First-principles data

| Formula | Space group | Method | Result |
|---|---|---|---|
| TaCu2S4 | P-42m | r2SCAN+rVV10 | magnitude of the Ta quadrupole coupling constant 1732 MHz; highest Ta NQR frequency 371 MHz; EFG Vzz (S) -5.59 ×10²¹ V/m²; asymmetry parameter of the electric field gradient at S 0.49; magnitude of the S quadrupole coupling constant 9.37 MHz; highest S NQR frequency 4.87 MHz |
| In2Au7MnSb2 | I4/mmm | r²SCAN | magnitude of the In quadrupole coupling constant 362 MHz; highest In NQR frequency 60.3 MHz; EFG Vzz (Sb) -3.50 ×10²¹ V/m²; asymmetry parameter of the electric field gradient at Sb 0.12; magnitude of the Sb quadrupole coupling constant 45.9 MHz; highest Sb NQR frequency 13.7 MHz |
| Sc3RuRh2Ga3 | P-62m | r²SCAN | magnitude of the Ru quadrupole coupling constant 79.9 MHz; highest Ru NQR frequency 24.0 MHz; EFG Vzz (Rh) 9.32 ×10²¹ V/m²; asymmetry parameter of the electric field gradient at Rh 0.00; EFG Vzz (Ga) 5.01 ×10²¹ V/m²; asymmetry parameter of the electric field gradient at Ga 0.74 |
| Sr3OsN3 | P63/m | r²SCAN | magnitude of the N quadrupole coupling constant 0.428 MHz; highest N NQR frequency 0.334 MHz |
| Ti5VGa2 | P-4m2 | r²SCAN | magnitude of the Ga quadrupole coupling constant 3.25 MHz; highest Ga NQR frequency 1.62 MHz |
| BiInPt2Hf2 | I-42d | r²SCAN | magnitude of the In quadrupole coupling constant 21.4 MHz; highest In NQR frequency 3.57 MHz; EFG Vzz (Bi) 5.12 ×10²¹ V/m²; asymmetry parameter of the electric field gradient at Bi 0.00; magnitude of the Bi quadrupole coupling constant 52.2 MHz; highest Bi NQR frequency 8.70 MHz |
| Nb3ZrMg2N6 | C2/m | r²SCAN | magnitude of the Zr quadrupole coupling constant 10.6 MHz; highest Zr NQR frequency 3.02 MHz |
| RhGaCuO4 | P4122 | r2SCAN+U | magnitude of the Ga quadrupole coupling constant 8.51 MHz; highest Ga NQR frequency 4.90 MHz; EFG Vzz (Rh) -2.17 ×10²¹ V/m²; asymmetry parameter of the electric field gradient at Rh 0.47 |
| InCd2TlCl6 | C2/c | r2SCAN+rVV10 | magnitude of the In quadrupole coupling constant 36.3 MHz; highest In NQR frequency 5.86 MHz |
| SnGaRh2Ca | P4/nmm | r²SCAN | magnitude of the Ga quadrupole coupling constant 18.7 MHz; highest Ga NQR frequency 9.37 MHz; EFG Vzz (Sn) -6.44 ×10²¹ V/m²; asymmetry parameter of the electric field gradient at Sn 0.00 |
| Rb2CuBrCl3 | Aea2 | r2SCAN+U+rVV10 | magnitude of the Br quadrupole coupling constant 183 MHz; highest Br NQR frequency 92.1 MHz |
| KMgInI4 | P21/m | r2SCAN+rVV10 | magnitude of the Mg quadrupole coupling constant 1.39 MHz; highest Mg NQR frequency 0.400 MHz; EFG Vzz (In) 3.49 ×10²¹ V/m²; asymmetry parameter of the electric field gradient at In 0.40; magnitude of the In quadrupole coupling constant 65.1 MHz; highest In NQR frequency 10.7 MHz |